a-InGaZnO4 (low density, 4.75 g/cc), O atom (bonded to 1 In, 1 Ga and 1 Zn; 3.70 Å from the defect) at an O vacancy holding two H (charge +2; as one H on metal and a hydroxyl; the missing O was bonded to 2 In and 1 Ga; nearest metals Ga at 1.7 Å, In at 2.0 Å, In at 2.4 Å, Ga at 3.3 Å and Zn at 3.8 Å) | LAK on r²SCAN geometries (remark: such values missed their lab check; a learned potential made the glass) | oxygen-17 quadrupolar coupling C_Q 5.21 MHz